DFT results

[DFT (PBE)] Li2AuSb (No. 216): DOS near E_F (about ±0.2 eV) = 0.088 states/eV per atom
[vdW-DF-cx] Al2Se3 (P61) (remark: doubtful: it includes the strain energy of another functional's geometry): ΔE_f = -0.87 eV atom⁻¹; vs lab value: Al2Se3 (phase not stated): formation enthalpy -135 kcal/mol (298 K)
[DFT (PBE)] Lu2CoZrO6 (Fm-3m) (remark: doubtful): volume per atom = 12.0 Å^3/atom
[SCAN] MnFePtNi (No. 47), biaxially strained by +1.5% in the (001) plane: DOS near E_F (about ±0.2 eV) = 0.536 states/eV per atom, average electron speed at the Fermi level = 4.590 10⁵ m/s, spin polarization ratio near the Fermi energy = -39.68 %, maximum atom-resolved spin moment = 3.841 μ_B
[PET-OMat-S (machine-learned potential)] Mg2Hg2TeSe3 (R3m): lowest zone-center optical phonon frequency (negative if imaginary) = 18.45 cm^-1
[non-SCC DFTB+LJ (tight binding)] MoS2, 2D sheet, biaxially strained in plane by +2.4%: direction-averaged hole mass m_h (harmonic mean) = 0.590 m₀, elastic strain energy = 23.61 meV per atom, average in-plane stress σ_2D (+ tensile, − compressive) = 4.903 N/m
[mBJ] HgZn5Se6 (Pm), -1% biaxial strain in the (001) plane: electron effective mass = 0.18 m₀
[DFT (PBEsol)] ordered K0.5Li0.5Te (No. 194), pressure: 1.5 GPa: lowest zone-center optical phonon frequency (negative if imaginary) = -38.05 cm^-1